First-principles data

[r²SCAN] LaYRh2In4 (Amm2, orthorhombic): bulk modulus K = 89 GPa
[r²SCAN] WIr5Ga4 (P4/mmm, tetragonal): modulus of rigidity (G) = 100 GPa, E-modulus = 267 GPa, Poisson coefficient = 0.33, crystal density = 16.8 g/cm^3, bulk modulus (K) = 262 GPa, universal anisotropic index = 0.58